| Crystal | Symmetry | Case | Functional | Remark | a_iso for calcium-43 [MHz] | Anisotropic ⁴³Ca hyperfine constant b (A∥ = a + 2b) [MHz] |
|---|---|---|---|---|---|---|
| bixbyite yttrium oxide | - | (Ca_{Y} + Zr_{Y}) complex, charge +1, spin 1/2, on the Y site with 6 O at a mean 2.28 Å and the Y site with 6 O at a mean 2.28 Å, about C1 symmetry, nucleus: Ca with 6 O at 2.34 to 2.50 Å, part of the defect, 2.5 Å from the atom with the most spin | DFT-HSE06 | the isotropic part lacks core polarization | 0.71 | -0.53 |
| wurtzite aluminum nitride | - | (Ca_{Al} + H_{i}) complex, charge -1, spin 1/2, about Cs symmetry, nucleus: Ca with 4 N at 2.19 to 2.24 Å and 1 H at 2.27 Å, part of the defect, 2.27 Å from the atom with the most spin | r2SCAN on HSE06 geometries | this charge is never the stable one; the isotropic part lacks core polarization | 2.43 | 0.03 |
| β-gallium oxide | C2/m | (Ca_{Ga} + V_{O}) complex, charge 0, spin 1/2, on the O site with 3 Ga at a mean 1.91 Å and the Ga site with 6 O at a mean 2.00 Å, about C1 symmetry, nucleus: Ca with 5 O at 2.14 to 2.31 Å, part of the defect, 3.21 Å from the atom with the most spin | PBEsol on HSE06 geometries | this charge is never the stable one; the isotropic part lacks core polarization | -26.0 | -2.51 |
| wurtzite GaN | P63mc | Ca on Ga's site next to Mg on Ga's site, charge -1, spin 1/2, about Cs symmetry, nucleus: Ca with 4 N at 2.21 to 2.26 Å, part of the defect, 2.23 Å from the atom with the most spin | DD-PBE0 on HSE06 geometries | the isotropic part lacks core polarization | -17.5 | -7.39 |